{"formula": "hexagonal diamond Si", "xc": "r²SCAN shifted to the HSE06 gap", "refractive index at long wavelengths": 3.35, "electronic permittivity": 11.2, "refractive index at 589 nm": 3.78, "birefringence at long wavelengths": 0.109, "birefringence at 589 nm": 0.203, "onset of direct absorption at 1 per μm [eV]": 2.60, "experiment": "Si (Fd-3m): refractive index = 3.5 (at 1300 nm); Si (phase not stated): electronic permittivity = 12 (n-type, from image-force lowering at Au contacts; same value as infrared optical (3-15 um), Schottky barrier photoelectric threshold)"}
{"formula": "monoclinic SrPtH3", "sg": "#15", "xc": "DFT-r2SCAN", "electrons per atom (filled shells, Pt 5d)": 9.1, "band centre from the valence band top (filled shells, Pt 5d) [eV]": -2.20, "electrons per atom (filled shells, H 1s)": 1.4, "band centre from the valence band top (filled shells, H 1s) [eV]": -3.94}